Calculated properties

ωB97X-D3(BJ) gives gaseous thd (name: the neutral radical of the 2,2,6,6-tetramethyl-3,5-heptanedionato ligand) a least positive CH$_3$ fragment charge (Hirshfeld) of 0.01 e, a maximum Hirshfeld partial charge among the CH$_3$ groups of 0.02 e, a q$_{min}$ (Hirshfeld, one C atom without attached H) of -0.01 e, a most positive Hirshfeld partial charge on any carbon atom not bound to hydrogen of 0.15 e, a least positive oxygen partial atomic charge (Hirshfeld) of -0.23 e and a highest Hirshfeld charge on any O atom of -0.22 e.
ωB97X-D3(BJ) gives gaseous (SiMe2O)3⁺ (doublet, cation of: hexamethylcyclotrisiloxane) a least positive CH$_3$ fragment charge (Hirshfeld) of -0.02 e, a maximum Hirshfeld partial charge among the CH$_3$ groups of 0.30 e, a least positive silicon partial atomic charge (Hirshfeld) of 0.53 e, a highest Hirshfeld charge on any Si atom of 0.60 e, a least positive oxygen partial atomic charge (Hirshfeld) of -0.35 e and a highest Hirshfeld charge on any O atom of -0.32 e.
ωB97X-D3(BJ) gives gaseous dmap (name: 1-dimethylamino-2-propoxyl radical) a least positive CH$_3$ fragment charge (Hirshfeld) of 0.02 e, a maximum Hirshfeld partial charge among the CH$_3$ groups of 0.07 e, a Hirshfeld group charge of CH of 0.05 e, a Hirshfeld charge of the oxygen atom of -0.19 e, a Hirshfeld group charge of CH$_2$ of 0.11 e and a Hirshfeld charge of the nitrogen atom of -0.14 e.
ωB97X-D3(BJ) predicts that gaseous AcOEt (name: ethyl acetate) has a least positive CH$_3$ fragment charge (Hirshfeld) of 0.03 e, a maximum Hirshfeld partial charge among the CH$_3$ groups of 0.07 e, a Hirshfeld group charge of CH$_2$ of 0.11 e, a least positive oxygen partial atomic charge (Hirshfeld) of -0.29 e, a highest Hirshfeld charge on any O atom of -0.13 e and a q$_{Hirshfeld}$ of the C atom not bonded to H of 0.20 e.
ωB97X-D3(BJ) gives gaseous HNEtMe⁺ (doublet, cation of: ethylmethylamine) a least positive CH$_3$ fragment charge (Hirshfeld) of 0.13 e, a maximum Hirshfeld partial charge among the CH$_3$ groups of 0.33 e, a Hirshfeld group charge of CH$_2$ of 0.23 e, a Hirshfeld group charge of NH of 0.31 e, a min. Hirshfeld spin pop., single CH$_3$ unit of 0.01 and a max Hirshfeld ρ$_{spin}$ on one CH$_3$ group of 0.14.
ωB97X-D3(BJ) predicts that gaseous AcOMe⁺ (doublet, cation of: methyl acetate) has a least positive CH$_3$ fragment charge (Hirshfeld) of 0.30 e, a maximum Hirshfeld partial charge among the CH$_3$ groups of 0.33 e, a least positive oxygen partial atomic charge (Hirshfeld) of -0.03 e, a highest Hirshfeld charge on any O atom of 0.10 e, a q$_{Hirshfeld}$ of the C atom not bonded to H of 0.29 e and a min. Hirshfeld spin pop., single CH$_3$ unit of 0.01.